Calculated properties

We ran rev-vdW-DF2//r²SCAN+rVV10 on the reaction Mo(PhEt)2 → MoC8H10* + C8H10* (Mo(PhEt)2 = bis(ethylbenzene)molybdenum) on bare Cu(111) surface (1.48 nm² cell) (remark: not checked against measurements; a structure isn't fully relaxed) and found that its reaction energy with the products still adsorbed and the surface annealed, referenced to the separated reactants is -1.11 eV.
When the reaction SiMe3(NHSiMe3) → SiMe3* + NHSiMe3* (with one of the surface's OH pulled off it and onto the Si, so that the unit has no bond to the surface; SiMe3(NHSiMe3) = hexamethyldisilazane) on a-HfO2 with a surface OH coverage of 6.7 per nm² (1.19 nm² cell, gas at 10 Pa) is calculated with transition-state theory on optB88-vdW//r²SCAN+rVV10 (remark: r2SCAN+rVV10 missed its lab check on sticking probabilities; a product has no bond to the surface, and might desorb; one patch of a glass that a learned potential made; the product can fall back, so it assumes a further step that takes 1 s; with estimated vibrations), the base-10 logarithm of the per-site net rate in s⁻¹ at 150 °C, assuming no competing reactions is -5.9, the base-10 logarithm of the per-site net rate in s⁻¹ at 250 °C, assuming no competing reactions is -7.5, the base-10 logarithm of the per-site net rate in s⁻¹ at 350 °C, assuming no competing reactions is -9.0 and the base-10 logarithm of the per-site net rate in s⁻¹ at 450 °C, assuming no competing reactions is -10.0.
We ran optB88-vdW//r²SCAN+rVV10 on the reaction [C6H5N]H* + Ru(EtCp)2 → [C6H5N]Ru(EtCp)* + EtCpH (Ru(EtCp)2 = bis(ethylcyclopentadienyl)ruthenium) at a full inhibitor layer of aniline (bound by aniline → C6H6N* + ½ H2; 3.3 per nm²) on bare Ru(10-10) surface (0.92 nm² cell) (remark: not checked against measurements; a spectator ligand has slipped on or left its metal; its electronic state is in doubt; r2SCAN+rVV10's magnetism here may be an artefact) and found that its energy of the adsorbed products relative to the separated reactants is 1.94 eV.
When the reaction MoOCl4 → MoOCl4(Cl)* (in which the surface's Si-Cl bond parts, with what it took from the surface in brackets) on α-cristobalite SiO2(101) surface with 4.9 Cl atoms per nm² (1.63 nm² cell, gas at 10 Pa) is calculated with transition-state theory on rev-vdW-DF2//r²SCAN+rVV10 (remark: this method missed its lab check on sticking probabilities), the Ea(from adsorbed state, 250 °C) in the Arrhenius rate law is 1.31 eV, the common logarithm of the forward reaction rate coefficient (per second, from the adsorbed state) at 250 °C is -1.3, the log10(k_rev/s⁻¹) at 250 °C is 2.0 and the log10(forward TOF / s⁻¹) at 250 °C, without the back reaction is -11.1.
We ran transition-state theory on optB88-vdW//r²SCAN+rVV10 on tris(acetylacetonato)ruthenium adsorbed on bare W(110) (1.48 nm² cell, gas at 10 Pa) (remark: not checked against measurements; crowded by its periodic images; the adsorbed molecule has a nearly broken bond) and found that its log10(θ) at adsorption-desorption equilibrium for the intact molecule, 250 °C, reactions ignored is 0.0.
We ran r²SCAN+rVV10 on the reaction Ru(tmm)(CO)3 → Ru(tmm)(CO)2* + CO* (Ru(tmm)(CO)3 = tricarbonyl(trimethylenemethane)ruthenium) at a full inhibitor layer of imidazole (bound by imidazole → C3H3N2* + ½ H2; 3.9 per nm²) on clean TiN(100) (1.78 nm² cell) (remark: not checked against measurements; from a constrained structure, not a true saddle; the inhibitors move aside, over an unknown barrier) and found that its ETS − E(separated reactants) is 1.28 eV and its transition-state energy difference between the inhibited and uninhibited surfaces (inhibited − uninhibited, each at its best site) is 2.05 eV.